free-standing (110) slab of monoclinic (P21/c) HfO2 with 8 cation layers, surface loading of 1 HF for every 38 Å² of each face
functional: r2SCAN+rVV10
remark: not checked against measurements
surface energy (mean of both faces, relative to the crystal and free HF at 0 K): 0.77 J/m2
energy relative to the bulk monoclinic (P21/c) phase and free HF at 0 K: 228.8 meV per cation
energy change from the bare film (per HF taken up, negative if favorable): -2.662 eV

antipolar o-ZrO2 (010) film (Pbca, freestanding, 6 cation layers thick), orientation given for a 10.1 × 5.3 × 5.1 Å bulk cell, top and bottom each with 2 × (O exchanged for 2 F) per 51 Å²
functional: r2SCAN on r2SCAN+rVV10 geometries
remark: not checked against measurements
surface energy (mean of both faces, relative to the crystal and free HF and H2O at 0 K): -0.13 J/m2
energy relative to the bulk monoclinic (P21/c) phase and free HF and H2O at 0 K: 6.0 meV per cation
energy of the crystal that it was cut from relative to the bulk monoclinic (P21/c) phase: 39.8 meV per cation
energy change from the bare film (per O replaced by 2 F, taking up HF and giving off H2O, negative if favorable): -2.951 eV
magnitude of the difference between its faces' vacuum levels: 0.00 eV

free-standing (010) slab of nonpolar orthorhombic (Pbcn) Hf0.5Zr0.5O2 with 6 cation layers, indices based on a 4.9 × 5.7 × 5.2 Å unit cell, layered Hf/Zr ordering, bare surfaces
functional: one-shot HSE06 on r2SCAN+rVV10 orbitals and geometries
remark: not checked against measurements
surface energy (mean of both faces): 1.33 J/m2
energy relative to the bulk monoclinic (P21/c) phase: 438.3 meV per cation
energy of the crystal that it was cut from relative to the bulk monoclinic (P21/c) phase: 82.2 meV per cation

free-standing rutile (P42/mnm) TiO2(101) slab with 6 cation layers, (2×1) cell, 7 H2O(ads)/50 Å² on each side
functional: r2SCAN on r2SCAN+rVV10 geometries
remark: the same calculation in r2SCAN+rVV10 missed its lab check
surface energy (mean of both faces, relative to the crystal and free H2O at 0 K): -0.90 J/m2
energy change from the bare film (per H2O taken up, negative if favorable): -0.953 eV